Computed values

| Compound | Space group | Case | Method | Remark | Substitution energy [eV] |
|---|---|---|---|---|---|
| A15 PdV₃ | - | vanadium-site Sn, sublattice concentration 1/24 | PET-OMat-S (machine-learned potential) | - | 0.1 |
| GaNb₆Ti | Amm2 | Ti-site W, sublattice concentration 1/4 | mBEEF | doubtful: it includes the strain energy of another functional's geometry | 0.4 |